We ran HSE06 hybrid DFT on C on O's site next to La on Al's site in alpha-Al2O3 (space group R-3c) (charge +1, spin 1/2, about C1 symmetry, nucleus: La with 9 O at 2.16 to 2.99 Å and 1 C at 2.38 Å, part of the defect, 2.38 Å from the atom with the most spin) (remark: this charge is never the stable one; the isotropic part lacks core polarization) and found that its smallest-magnitude principal value of the ¹³⁹La hyperfine tensor is 3.67 MHz, its intermediate-magnitude principal value of the ¹³⁹La hyperfine tensor is -39.2 MHz and its principal ¹³⁹La hyperfine coupling of largest magnitude is -47.6 MHz.